{"compound": "(0001)-oriented beta-Si3N4 with surface concentrations of 6.0 NH2/nm2 and 6.0 NH/nm2", "system": "reaction N-SiH2I* + N → N-SiHI* + NH (hydrogen abstraction by a radical; following N-H* + SiH2I2 → N-SiH2I* + HI; the grafted Si is bonded to one NH of the surface), 1.50 nm² cell", "method": "rev-vdW-DF2//r2SCAN+rVV10", "remark": "not checked against measurements", "E_act (adsorbed reactants → TS) [eV]": 0.21, "saddle-point energy relative to the reactant asymptote [eV]": 0.08, "E(TS) − E(adsorbed products) [eV]": 0.22, "overall ΔE‡ including the desorption step (greatest rise from any state to any that follows it) [eV]": 0.22}
{"compound": "SiO2(101) surface (α-cristobalite) bearing 4.9 OH/nm² as single silanols", "system": "reaction O-HfCl3* + HCOOH → O-HfCl2(O2CH)* + HCl (co-reactant's ligand exchange; following O-H* + HfCl4 → O-HfCl3* + HCl; the grafted Hf is bonded to one O and one OH of the surface), 1.63 nm² cell", "method": "r2SCAN+rVV10", "remark": "this method missed its lab check on barriers; the saddle may be that of another motion", "barrier height referenced to the adsorbed state [eV]": 0.97, "ΔETS with reactants at infinite separation as reference [eV]": -0.14, "reverse activation barrier measured from the adsorbed final state [eV]": 0.04, "Ea,overall incl. desorption (largest energy increase from any state to a later one) [eV]": 1.17}
{"compound": "H-terminated Si(110) (one H per surface Si atom)", "system": "etch step (*Si)(*SiH)SiH2 + H(g) → (*Si)SiH3 + *SiH• (H• breaking the Si-Si chain bond; once the site has reacted with 1 H2), 1.25 nm² cell", "method": "r2SCAN+rVV10", "remark": "this method missed its lab check on barriers; no saddle was found; other bonds change too; semilocal DFT tends to lower or remove radicals' barriers", "forward barrier from the starting geometry of the path [eV]": 1.23}
{"compound": "H-covered Si(001)-2×1 with rebonded SB steps", "system": "reaction H* + H* → H2(g) (recombinative desorption) at the two atoms of the upper terrace's last dimer (Ge-H and Ge-H), 4.73 nm² cell", "method": "HSE06-D3(BJ)//r2SCAN+rVV10 with a CCSD(T) cluster correction", "remark": "r2SCAN+rVV10 missed its lab check on barriers", "activation energy Ea [eV]": 2.34, "reverse activation barrier measured from the adsorbed final state [eV]": 0.92}
{"compound": "a-Si:H with 10 at.% H (H12Si108 model)", "system": "reaction Si-H + HF → Si-F + H2 of one molecule with one Si-H bond, at one 1.5 Å bond picked as typical, with the attacked Si bonded to H at 1.50, Si at 2.30, Si at 2.30 and Si at 2.36 Å, and the leaving H to 1 Si", "method": "r2SCAN+rVV10", "remark": "barely checked against measurements; a learned potential made the glass; probably about 0.2 eV too low, to judge by coupled cluster on molecules", "ETS − E(lowest state of the molecule beside the bond) [eV]": 1.61}
{"compound": "H-terminated GaN(0001) apart from the reaction site", "system": "reaction SiH4(g) + NH2* → NH(SiH3)* + H2(g) (exchange with a surface group; the two bonds swap partners) at a surface Ga atom, H on three top atoms in four, a neighbouring Ga bears H, 1.05 nm² cell", "method": "r2SCAN+rVV10", "remark": "not checked against measurements; a higher saddle may lie on the way; the saddle covers only a later part of the step; the surface rearranged as it relaxed", "forward barrier from the beginning of the reaction path [eV]": 1.23, "ΔETS with reactants at infinite separation as reference [eV]": -0.45, "reverse activation barrier measured from the adsorbed final state [eV]": 0.37}
{"compound": "Y2Si2O7 glass", "system": "reaction Si-O + H2O → Si-OH + H-O of one molecule with one Si-O bond, at one 1.62 Å bond picked for a low transition state, with the attacked Si bonded to 4 O, and the leaving O to 1 Si and 2 Y at angles of 94° and 126° to the bond", "method": "rev-vdW-DF2 on r2SCAN+rVV10 geometries", "remark": "barely checked against measurements; a learned potential made the glass; other bonds change too; probably about 0.2 eV too low, to judge by coupled cluster on molecules; the search is unsure in glasses with a metal; includes the molecule's move from another atom, where it may react more easily; the attacked bond doesn't fully break", "ETS − E(lowest state of the molecule beside the bond) [eV]": 1.25}
{"compound": "clean molybdenum (110) surface", "system": "reaction AlMe2(OiPr) → AlMe2* + OiPr* (AlMe2(OiPr) = isopropoxodimethylaluminium), 1.12 nm² cell", "method": "rev-vdW-DF2//r2SCAN+rVV10", "remark": "r2SCAN+rVV10 missed its lab check on barriers; a lower path may exist; other bonds change too", "surface reaction barrier starting from the adsorbed state [eV]": 0.54, "ΔE‡ relative to the separated reactants [eV]": -1.97, "maximum activation energy from any minimum along the reaction path [eV]": 0.61}
{"compound": "ZrSiO4 glass", "system": "reaction Si-O + H2O → Si-OH + H-O of one molecule with one Si-O bond, at one 1.64 Å bond picked as typical, with the attacked Si bonded to 4 O, and the leaving O to 1 Si and 2 Zr at angles of 113° and 132° to the bond", "method": "rev-vdW-DF2 on r2SCAN+rVV10 geometries", "remark": "barely checked against measurements; a learned potential made the glass; other bonds change too; probably about 0.2 eV too low, to judge by coupled cluster on molecules; the search is unsure in glasses with a metal; the highest of 3 saddles; the H passes by way of another atom; includes the molecule's move from another atom, where it may react more easily; a higher saddle may lie on the way", "ETS − E(lowest state of the molecule beside the bond) [eV]": 2.02}
{"compound": "otherwise H-covered Ge(110)", "system": "reaction P(SiH3)3(g) → P(SiH3)2* + SiH3* (dissociative adsorption) at two bonded surface atoms (bare Ge and bare Ge), 1.36 nm² cell", "method": "r2SCAN+rVV10", "remark": "this method missed its lab check on barriers", "barrier height referenced to the adsorbed state [eV]": 0.33, "ΔETS with reactants at infinite separation as reference [eV]": -0.62, "reverse reaction barrier [eV]": 0.94, "overall activation energy, largest rise from any state to a later one [eV]": 0.33}
{"compound": "H-covered GaN(0001), with one Si atom in the nearest like top site that isn't bonded to the site", "system": "reaction H* + H* → H2(g) (recombinative desorption) at two neighbouring top atoms (Ga-H and Ga-H), H on three top atoms in four, 1.05 nm² cell", "method": "r2SCAN+rVV10", "remark": "this method missed its lab check on barriers", "activation energy Ea [eV]": 2.11, "reverse activation barrier measured from the adsorbed final state [eV]": 0.05}
{"compound": "low-k organosilicate glass (SiCOH) with a 1:1 CH3:Si ratio (Si22C22O33H66 supercell)", "system": "reaction Si-O + HCl → Si-Cl + H-O of one molecule with one Si-O bond, at the bond with the lowest transition state found", "method": "rev-vdW-DF2 on r2SCAN+rVV10 geometries", "remark": "barely checked against measurements; the glass is a bond-switching model; probably about 0.2 eV too low, to judge by coupled cluster on molecules", "ETS − E(lowest state of the molecule beside the bond) [eV]": 1.24}
{"compound": "pristine α-Al2O3(0001)", "system": "ligand transfer O* + NbF5 → O-NbF4* + F*, which hands F to a top Al atom (originally bonded to 3 O), 1.37 nm² cell", "method": "rev-vdW-DF2//r2SCAN+rVV10", "remark": "not checked against measurements; a higher saddle may lie on the way", "E(TS) − E(adsorbed state) [eV]": 0.08, "saddle-point energy relative to the separated reactants [eV]": -3.91, "Ea,rev [eV]": 0.17, "overall energy barrier (largest energy rise from any state to any later state) [eV]": 0.08}
{"compound": "bare C54-TiSi2(001)", "system": "reaction MoCl5 → MoCl4* + Cl* at a full inhibitor layer of acetylacetone (enol) (bound by Hacac → C5H7O2* + H*; 2.6 per nm²), 1.57 nm² cell", "method": "r2SCAN+rVV10", "remark": "not checked against measurements; an unconfirmed saddle; the adsorbed precursor is ionized, so this holds only at about one per cell; the inhibitors move aside, over an unknown barrier; the slab has a lower form", "surface reaction barrier starting from the adsorbed state [eV]": 0.05}
{"compound": "clean (110) surface of tungsten", "system": "etch step XeF2(g) → F (on 1 W) + XeF (on 3 W) (XeF2 breaking its Xe-F bond), 1.13 nm² cell", "method": "r2SCAN+rVV10", "remark": "not checked against measurements; no saddle was found", "barrier height measured from the initial state of the reaction path [eV]": 0.00}
{"compound": "otherwise H-passivated 4H-SiC(0001) surface with bilayer-high steps", "system": "reaction CH3* + H* → CH2* + H2(g) (elimination from an adsorbed fragment; the group's H leaves with the other site's H) at an atom of a step's edge and the lower terrace's nearest (C-CH3 and Si-H), 2.62 nm² cell", "method": "rev-vdW-DF2//r2SCAN+rVV10", "remark": "not checked against measurements", "activation energy Ea [eV]": 3.27, "reverse activation barrier measured from the adsorbed final state [eV]": 1.50}
{"compound": "hexagonal wurtzite ZnO(0001) surface hydroxylated with 5.6 bridge-bonded OH per nm²", "system": "reaction O-H* + Hf(NMe2)4 → O-Hf(NMe2)3* + HNMe2 (first ligand exchange), 1.08 nm² cell", "method": "rev-vdW-DF2//r2SCAN+rVV10", "remark": "r2SCAN+rVV10 missed its lab check on barriers; the polar slab has an unscreened field", "barrier height referenced to the adsorbed state [eV]": 0.18, "ΔETS with reactants at infinite separation as reference [eV]": -2.30, "reverse activation barrier measured from the adsorbed final state [eV]": 0.72, "Ea,overall incl. desorption (largest energy increase from any state to a later one) [eV]": 0.38}
{"compound": "clean Si(001)-(2×1) under −1.5% biaxial strain", "system": "reaction In (adatom) + Si (top layer) → In (top layer) + Si (adatom) (an adatom's exchange into the top layer), 2.29 nm² cell", "method": "RPBE//r2SCAN+rVV10", "remark": "not checked against measurements", "activation energy Ea [eV]": 1.69, "reverse reaction barrier [eV]": 0.64}
{"compound": "otherwise H-terminated GaN(0001) with one In atom substituted at the nearest equivalent top-layer site not bonded to the reaction site", "system": "reaction NH3(g) + CH3* → NH2* + CH4(g) (exchange with a surface group; the molecule's H atom bonds to the surface group's C atom, and the rest of the molecule stays on the surface) at a surface Ga atom, H on three top atoms in four, a neighbouring Ga bears H, 1.05 nm² cell", "method": "RPBE//r2SCAN+rVV10", "remark": "not checked against measurements", "barrier height referenced to the adsorbed state [eV]": 1.48, "ΔETS with reactants at infinite separation as reference [eV]": 0.36, "reverse activation barrier measured from the adsorbed final state [eV]": 0.40}
{"compound": "pseudomorphic Si0.75Ge0.25(001)-2×1 on the Si lattice (−1.0% strain), with co-adsorbed H on sites surrounding the reaction site", "system": "reaction Cl* + H* → HCl(g) (recombinative desorption) at the two atoms of one dimer (Si-Cl and Ge-H), 2.36 nm² cell", "method": "rev-vdW-DF2//r2SCAN+rVV10", "remark": "r2SCAN+rVV10 missed its lab check on barriers; no saddle was found; one random arrangement of the alloy", "activation energy Ea [eV]": 2.32}
{"compound": "AlN(10-10), with one NH2 on each top Al and one H on each top N", "system": "reaction N-H* + SiH(NMe2)3 → N-SiH(NMe2)2* + HNMe2 (first ligand exchange), 0.93 nm² cell", "method": "ωB97M-V//r2SCAN+rVV10", "remark": "r2SCAN+rVV10 missed its lab check on barriers; other bonds change too", "barrier height referenced to the adsorbed state [eV]": 1.52, "ΔETS with reactants at infinite separation as reference [eV]": 0.74, "reverse activation barrier measured from the adsorbed final state [eV]": 1.57, "Ea,overall incl. desorption (largest energy increase from any state to a later one) [eV]": 1.52}
{"compound": "amorphous HfO2 with 6.7 OH per nm², carrying the product of O-H* + RuO4 → O-RuO3(OH)*", "system": "reaction RuO3(OH)* + H2 → (RuO3(OH)·H2)* (with its H-H bond parted), 1.19 nm² cell", "method": "r2SCAN+rVV10", "remark": "not checked against measurements; one patch of a glass that a learned potential made", "surface reaction barrier starting from the adsorbed state [eV]": 0.25, "ΔE‡ relative to the separated reactants [eV]": 0.12, "E(adsorbed products) − E(separated reactants) [eV]": -3.49}
{"compound": "otherwise clean Si(001)-2×1 with one Ga atom replacing the atom at the nearest equivalent top site not bonded to the site", "system": "reaction Cl* + H* → HCl(g) (recombinative desorption) at neighbouring atoms of two dimers in one row (Si-Cl and Si-H), 2.36 nm² cell", "method": "RPBE//r2SCAN+rVV10", "remark": "r2SCAN+rVV10 missed its lab check on barriers; the saddle may be that of another motion", "activation energy Ea [eV]": 2.09, "reverse activation barrier measured from the adsorbed final state [eV]": 0.11, "Ea,overall incl. desorption (largest energy increase from any state to a later one) [eV]": 2.09}
{"compound": "HfAl2O5 glass", "system": "reaction Al-O + NH3 → Al-NH2 + H-O of one molecule with one Al-O bond, at the bond with the lowest transition state found", "method": "r2SCAN on r2SCAN+rVV10 geometries", "remark": "barely checked against measurements; a learned potential made the glass; probably about 0.2 eV too low, to judge by coupled cluster on molecules; the search is unsure in glasses with a metal; includes the molecule's move from another atom, where it may react more easily", "ETS − E(lowest state of the molecule beside the bond) [eV]": 0.32}
{"compound": "clean GaAs(001)(2×4)-β2", "system": "reaction In(CH3)3(g) → In(CH3)2* + CH3* (dissociative adsorption) at the two atoms of one dimer (bare As and bare As), the dimer is a top one, 2.55 nm² cell", "method": "rev-vdW-DF2//r2SCAN+rVV10", "remark": "r2SCAN+rVV10 missed its lab check on barriers", "barrier height referenced to the adsorbed state [eV]": 1.12, "ΔETS with reactants at infinite separation as reference [eV]": 0.54, "reverse reaction barrier [eV]": 1.78, "overall activation energy, largest rise from any state to a later one [eV]": 1.12}
{"compound": "OH-covered a-InGaZnO4 with 6.9 OH nm⁻²", "system": "reaction O-H* + O-Mg(C5H5)* → (O)2Mg* + CpH (later ligand exchange; following O-H* + MgCp2 → O-Mg(C5H5)* + CpH; the grafted Mg is bonded to one O and one OH of the surface), 1.16 nm² cell", "method": "r2SCAN+rVV10", "remark": "this method missed its lab check on barriers; may be largely strain; one patch of a glass that a learned potential made", "activation energy Ea [eV]": 0.65, "reverse activation barrier measured from the adsorbed final state [eV]": 0.32, "Ea,overall incl. desorption (largest energy increase from any state to a later one) [eV]": 1.19}
{"compound": "clean ruthenium (0001) surface", "system": "reaction Ta(NMe2)5 → Ta(NMe2)4* + NMe2* (Ta(NMe2)5 = pentakis(dimethylamido)tantalum), 1.01 nm² cell", "method": "RPBE//r2SCAN+rVV10", "remark": "r2SCAN+rVV10 missed its lab check on barriers; crowded by its periodic images", "surface reaction barrier starting from the adsorbed state [eV]": 0.07, "ΔE‡ relative to the separated reactants [eV]": 2.53}
{"compound": "bare TiN(100)", "system": "reaction [C4H9S]* + Mo(PhEt)2 → [C4H9S]Mo(PhEt)* + PhEt (Mo(PhEt)2 = bis(ethylbenzene)molybdenum) at a full inhibitor layer of butanethiol (bound by BuSH → C4H9S* + ½ H2; 5.6 per nm²), less one molecule per cell,, 1.78 nm² cell", "method": "rev-vdW-DF2//r2SCAN+rVV10", "remark": "not checked against measurements; from a constrained structure, not a true saddle; its electronic state is in doubt; the reference layer relaxed to a lower form", "surface reaction barrier starting from the adsorbed state [eV]": 3.75}